r2SCAN+rVV10 gives K2CeAg2S4 in C2/m a heat of formation of -1.3 eV/atom.

r2SCAN meta-GGA gives Y9In3N2 in #164 a heat of formation of -0.9 eV/atom.

r2SCAN meta-GGA predicts that LuMoO4 in #15 has a heat of formation of -2.9 eV/atom.

r2SCAN+rVV10 predicts that SbAs3Te6 in P21/m has a heat of formation of 0.0 eV/atom.

r2SCAN+rVV10 predicts that Ca5Al2As6 in Pbam has a heat of formation of -1.2 eV/atom.

HSE06 hybrid DFT predicts that delafossite TmAgO2 has a heat of formation of -2.4 eV/atom.

r2SCAN+rVV10 gives As4Te3 in #166 a heat of formation of 0.0 eV/atom.

HSE06 hybrid DFT predicts that Mg2CdZn2Te5 in I-4m2 has a heat of formation of -0.8 eV/atom.

r2SCAN meta-GGA gives Sc4Ti3O12 in P-1 a heat of formation of -3.6 eV/atom.

r2SCAN+rVV10 predicts that CsTe4Se2 in #1 has a heat of formation of -0.3 eV/atom.

HSE06 hybrid DFT predicts that Cu3VS4 in #215 has a heat of formation of -0.7 eV/atom.

r2SCAN meta-GGA gives HoMnGe in #62 a heat of formation of -0.7 eV/atom.

r2SCAN meta-GGA predicts that CoCr2Se4 in #12 has a heat of formation of -0.7 eV/atom.

r2SCAN meta-GGA predicts that Sc7Sn3N2 in #139 has a heat of formation of -1.2 eV/atom.

r2SCAN meta-GGA predicts that Ba3O in Cmme has a heat of formation of -1.4 eV/atom.

r2SCANh predicts that Bi2Mo2O9 in #60 has a heat of formation of -1.8 eV/atom.

r2SCAN meta-GGA gives HoFe4Ge2 in #136 a heat of formation of -0.3 eV/atom.

r2SCAN meta-GGA gives Bi4Al7CrO18 in P2 a heat of formation of -2.6 eV/atom.

HSE06 hybrid DFT predicts that K2NaCl3 in #164 has a heat of formation of -2.0 eV/atom.

r2SCAN meta-GGA predicts that SrMg2As2 in #164 has a heat of formation of -1.2 eV/atom.

r2SCAN meta-GGA predicts that LaAu4Sn12 in #204 has a heat of formation of -0.2 eV/atom.

r2SCANh gives LiBi3O6 in #14 a heat of formation of -1.2 eV/atom.

r2SCAN meta-GGA gives Pd5CdAs in #123 a heat of formation of -0.4 eV/atom.

r2SCAN meta-GGA gives ZrMoMn in Cmcm a heat of formation of -0.1 eV/atom.

r2SCAN+rVV10 gives BaSb2O6 in P-31m a heat of formation of -2.1 eV/atom.

r2SCAN+rVV10 gives YScO3 in #62 a heat of formation of -3.9 eV/atom.

r2SCAN meta-GGA predicts that NiPt2 in #62 has a heat of formation of -0.1 eV/atom.

r2SCAN meta-GGA gives Ti6ON2 in #162 a heat of formation of -1.6 eV/atom.

r2SCAN+rVV10 gives CaFe2O4-type BaDy2O4 a heat of formation of -3.7 eV/atom.

r2SCAN meta-GGA gives V5C2 in #12 a heat of formation of -0.4 eV/atom.

r2SCAN meta-GGA gives SmAuGa in Pnma a heat of formation of -0.9 eV/atom.

r2SCAN meta-GGA gives Sb2AsS2 in #12 a heat of formation of -0.2 eV/atom.